First-principles data

We ran HISS on V_O–H complex near the a-La₂O₃/a-SiO₂ interface (1.8 Å from interface 1 on the amorphous La₂O₃ side) (remark: one site in one model; shallow levels aren't counted; the passivant doesn't stay bonded at the defect; includes a wider rearrangement of the stack) and found that its preferred charge state for a Fermi level at the valence band top of amorphous La₂O₃ is 3 e and its equilibrium charge state at EF = EC in a-La₂O₃ is -1 e. We ran hybrid DFT (HSE06) on near-interface oxygen vacancy in a-La₂O₃/a-HfO₂ (distance to interface 2 = 0.4 Å, in a-La₂O₃, nearest neighbors 1 × Hf, 3 × La) (remark: one site in one model; shallow levels aren't counted; the defect moves or rebonds away from this site; a lower structure may be missing) and found that its preferred charge state for a Fermi level at the valence band top of amorphous La₂O₃ is 2 e and its equilibrium charge state at EF = EC in a-La₂O₃ is 0.00 e.